First-principles data

We ran transition-state theory on rev-vdW-DF2//r2SCAN+rVV10 (no better than guessing on published processes) on the initial uptake of bis(2,4-dimethylpentadienyl)ruthenium with no inhibitor on bare Ru(0001) versus β-Si3N4(0001) with 6.0 OH and 6.0 NH per nm² (precursor at 10 Pa) (remark: this method missed its lab check on sticking probabilities; first steps on ideal surfaces, not a film's selectivity; the slab has a lower form; this approach missed its lab check on selectivity; uptake on Ru(0001) may be too high; uptake on hydroxylated Si3N4 may be too low) and found that its log10 of the uptake rate on Ru(0001) over that on hydroxylated Si3N4 (150 °C) is 9.7, its log10 of the uptake rate on Ru(0001) over that on hydroxylated Si3N4 (250 °C) is 8.2 and its log10 of the uptake rate on Ru(0001) over that on hydroxylated Si3N4 (350 °C) is 7.6.